First-principles data

r²SCAN+rVV10 predicts that the reaction CBr4(g) → CBr3* + Br* (dissociative adsorption; CBr3 goes to the P atom and Br to the In atom) at two bonded surface atoms (bare In and bare P) on bare InP(111)A(2×2) slab (surface supercell of 1.80 nm²) has a length of the new C-P bond in the product of 1.90 Å and a length of the new Br-In bond in the product of 2.57 Å.